harmonic transition-state theory on rev-vdW-DF2 gives the reaction HCHO* → HCO* + H* on Ru(0001) precovered with 0.6 cymene per nm² (1.59 nm² cell, cymene: p-cymene) (remark: this method missed its lab check on clean surfaces' barriers; any barrier to entering the layer is left out) a log10 of the reactive sticking coefficient at 300 °C, neglecting site blocking by the layer of 0.0.

harmonic transition-state theory on RPBE//rev-vdW-DF2 gives the reaction Ir(C2H4)2(acac)* → Ir(CH3C(O)CC(CH3)O)(C2H4)2* + H* on Ir(111) precovered with 15.5 Zn per nm² (1.61 nm² cell, acac: acetylacetonate) (remark: the barrier may be far too high, as the path may not begin at the reactant's lowest pose; may be too fast, as any rise to the separated fragments isn't counted) a log10 of the reactive sticking coefficient at 300 °C of -31.8.

harmonic transition-state theory on optB88-vdW//rev-vdW-DF2 predicts that the reaction Rh(EtCp)(cod)* → Rh(cyclo[C(CHCH3)CHCHCHCH])(cod)* + H* on Rh(211) precovered with 1.1 (EtCp) per nm² (1.78 nm² cell, cod: 1,5-cyclooctadiene) (remark: the same calculation in rev-vdW-DF2 missed its lab check on clean surfaces' barriers; may be too fast, as any rise to the separated fragments isn't counted) has a log10 of the reactive sticking coefficient at 300 °C, neglecting site blocking by the layer of 0.0.

harmonic transition-state theory on optB88-vdW//rev-vdW-DF2 predicts that the reaction MoH2Cp2* → MoHCp2* + H* on Mo(110) precovered with 6.8 O per nm² (1.75 nm² cell) (remark: the same calculation in rev-vdW-DF2 missed its lab check on clean surfaces' barriers; may be too fast, as any rise to the separated fragments isn't counted) has a log10 of the reactive sticking coefficient at 300 °C, neglecting site blocking by the layer of 0.0.

harmonic transition-state theory on r2SCAN+rVV10//rev-vdW-DF2 gives the reaction Co(Me-amd)2* → Co(CH3NC(CH2)NCH3)(Me-amd)* + H* on Si-terminated CoSi2(111) precovered with 6.1 I per nm² (1.49 nm² cell, Me-amd: N,N'-dimethylacetamidinate) (remark: the same calculation in rev-vdW-DF2 missed its lab check on clean surfaces' barriers; the surface itself rearranges; the search may have missed a lower arrangement of the layer; may be too fast, as any rise to the separated fragments isn't counted; may be bound too weakly, as this method favours another spin) a log10 of the reactive sticking coefficient at 300 °C, neglecting site blocking by the layer of -14.8.